Simulation summary

Task: estimate the r2SCAN+D3(BJ) result for SeS2 in C2 (at 4 GPa) (remark: doubtful).
Answer: hole effective mass (harmonic mean over directions) 0.420 m_e

Task: estimate the PBE result for Te<sub>2</sub>Nb<sub>2</sub>O<sub>9</sub> in Fdd2.
Answer: hole effective mass (harmonic mean over directions) 1.473 m_e

Q: What does r2SCAN give for a sheet of BiSb3Se3Te3?
A: The hole effective mass (harmonic mean over directions) is 0.503 m_e.

Task: estimate the PBEsol result for ordered AlP<sub>0.5</sub>As<sub>0.5</sub> in F-43m.
Answer: hole effective mass (harmonic mean over directions) 0.277 m_e and energy relative to the ordered P-4m2 structure 1.514 meV atom⁻¹

Q: What does AM05 give for Li<sub>2</sub>SbBiO<sub>6</sub> in R3?
A: The hole effective mass (harmonic mean over directions) is 3.490 m_e.

Q: What does r2SCAN give for a sheet of W2Mo2Se3STe4 (+1.5% biaxial strain in its plane)?
A: The hole effective mass (harmonic mean over directions) is 3.719 m_e, the E(ε) − E(0) is 5.689 meV atom⁻¹ and the mean in-plane 2D stress (positive = tensile) is 1.835 N/m.

Task: estimate the PBEsol result for ScInO<sub>3</sub> in R3m.
Answer: hole effective mass (harmonic mean over directions) 0.689 m_e

Q: What does rVV10 give for ordered SnS<sub>0.5</sub>Se<sub>0.5</sub> in Pmn2<sub>1</sub>?
A: The hole effective mass (harmonic mean over directions) is 0.300 m_e.

Task: estimate the SCAN result for AlScYN<sub>3</sub> in Imm2.
Answer: hole effective mass (harmonic mean over directions) 0.402 m_e

Task: estimate the PBE result for ordered RbKSe<sub>1.5</sub>S<sub>1.5</sub> in Cm.
Answer: hole effective mass (harmonic mean over directions) 2.368 m_e, isotropic shear modulus μ (Hill approximation) 7.46 GPa, E<sub>VRH</sub> 18.81 GPa, ν (Hill average) 0.261 and longitudinal wave velocity of the polycrystalline aggregate 2.773 km s⁻¹

Task: estimate the GLLB-SC result for Ti<sub>2</sub>N<sub>2</sub>O in Cc.
Answer: hole effective mass (harmonic mean over directions) 1.623 m_e

Task: estimate the PBEsol result for Si5GeN8 in Cc.
Answer: hole effective mass (harmonic mean over directions) 1.400 m_e